Calculations on MgZrIrCu (space group F-43m) with PET-OMat-S (machine-learned potential) (remark: without LO-TO splitting) yield an ω_max(Γ) of 278 cm-1.
With PBEsol, we obtain for Pt2CuAl (space group I4/mmm) an average volume per atom of 13.6 Å^3/atom.
Calculations on BaIrNiCu (space group R3m) with PBEsol yield a lowest optical-branch frequency at the BZ center (negative for an imaginary mode) of 49.51 cm-1.
Calculations on Sc2IrAg (space group Fm-3m) (on the lattice of Sc2IrCu) with PBEsol yield a calculated bandgap energy of 0.00 eV.